{"formula": "bare TiN(100)", "case": "MoO2Br2 adsorbed on a full inhibitor layer of acetylacetone (enol) (bound by Hacac → C5H7O2* + ½ H2; 3.4 per nm²), 1.78 nm² cell", "xc": "r²SCAN+rVV10", "remark": "its electronic state is in doubt; the adsorbed precursor is ionized, so this holds only at about one per cell", "shortest distance from the molecule's O to an inhibitor's H [Å]": 2.27, "height of the precursor's Mo relative to the undisturbed layer's topmost non-H atom [Å]": 2.8, "net QTAIM (Bader) charge of the adsorbed species [e]": -0.69}